orthorhombic ThP2 (Pnma)
functional: PBEsol
atomic volume: 21.1 Å³ per atom

L12 Pt3Mn(111), slab thickness = 4.4 Å
functional: LDA
surface energy per unit area: 2.17 J/m2

cubic Sn4GeC3 (P-43m)
functional: r2SCAN
atomic volume: 18.9 Å³ per atom

monoclinic GeZrO4(010) (P2_1/m), slab thickness = 7.4 Å
functional: MACE-MPA-0 (machine-learned potential)
surface energy per unit area: 0.48 J/m2

monoclinic SiGe3O8 (C2), substitutional B impurity at the Si site, 1 out of 4
functional: MACE-MPA-0 (machine-learned potential)
energy of substitution: 3.13 eV

L12 Pt3In (Pm-3m), Ag substituting for In, 1 in 8
functional: PBEsol
a: 3.982 Å
average distance from the dopant site to its 12 nearest neighbors: 2.813 Å
volumetric strain based on volume per atom: -0.429 %

In2Ga3P2As3 (Imm2)
functional: LDA
remark: doubtful: it includes the strain energy of another functional's geometry
formation energy from the elements: -0.28 eV atom⁻¹

ilmenite-type MgSiO3(0001), slab thickness = 9.2 Å
functional: r2SCAN
electron affinity (EA): 0.68 eV

cubic CdO(110) (F-43m), slab thickness = 9.0 Å
functional: PBE
electron affinity (EA): 5.08 eV

tetragonal HfTiCN(110) (P4/mmm), slab thickness = 9.0 Å
functional: RPBE
remark: doubtful: it includes the strain energy of another functional's geometry
surface energy per unit area: 1.11 J/m2

orthorhombic TiZr2HfO8 (C222), substitutional N impurity at the O site (next to 1 Hf and 2 Zr), 12.5% N doping
functional: PBE
theoretical widest band gap in the vicinity of the Fermi level: 1.488 eV
theoretical E_LUMO − E_HOMO: 0.236 eV

galena (PbS) (Fm-3m), (110) face, slab thickness = 10.6 Å
functional: PBE
surface energy per unit area: 0.47 J/m2

monoclinic ZnSeO4(001) (P2/c), slab thickness = 9.6 Å
functional: CHGNet 0.3.0+D3(BJ) (machine-learned potential)
remark: doubtful: the cells may differ in a second way, such as a distortion that only some of them made, so their differences needn't come from the stated change
surface energy per unit area: -0.19 J/m2

PtNiSi2 (Pmn21)
functional: PW91
remark: doubtful: it includes the strain energy of another functional's geometry
formation energy from the elements: -0.56 eV atom⁻¹

tetragonal GaLiTe2 (P-4m2), neutral interstitial Te, 32-atom cell, chemical potentials of the pure elements
functional: MACE-MPA-0 (machine-learned potential)
formation energy: 1.03 eV

Si3H, 2D sheet
functional: vdW-DF2
electron affinity (EA): 3.63 eV